{"formula": "monoclinic Ca2Y3S6", "sg": "C2/m", "xc": "HISS", "remark": "doubtful", "density of states within about 0.4 eV of the Fermi level [states/eV per atom]": 0.212}
{"formula": "Ti2Nb4Co7", "sg": "R3m", "case": "Hf substituting for Ti (15-fold site), 1 in 8", "xc": "PET-OMat-S (machine-learned potential)", "substitution energy [eV]": -0.01}
{"formula": "HfWO4", "sg": "P4/nmm", "xc": "PET-OMat-S (machine-learned potential)", "volume [Å³/atom]": 10.8}
{"formula": "orthorhombic Hf3Zr2Mn", "sg": "Cmmm", "case": "(100) facet, slab thickness = 7.3 Å", "xc": "LDA", "density of states within about 0.2 eV of the Fermi level [states/eV per atom]": 1.563}
{"formula": "monoclinic RuOsTe4", "sg": "P2/m", "case": "(110) facet, slab thickness = 9.6 Å", "xc": "SG4", "electron affinity [eV]": 4.25}
{"formula": "orthorhombic YPdGa2", "sg": "Cmcm", "xc": "PBEsol", "calculated band gap [eV]": 0.00}
{"formula": "Sc2Zr3Zn2", "sg": "R3m", "case": "(11-20) surface, 4.8 Å film", "xc": "PBEsol", "surface energy [J/m2]": 1.51}
{"formula": "Ba2YFe3O8", "sg": "P4/mmm", "case": "Br substituting for O (site 1 of 3), 6.25% Br", "xc": "PBEsol", "remark": "not the ground state", "density of states within about 0.4 eV of the Fermi level [states/eV per atom]": 0.438, "spin polarisation near the Fermi level [%]": -55.90, "net spin moment of the cell [μB]": 23.35, "largest spin moment on one atom [μB]": 3.284}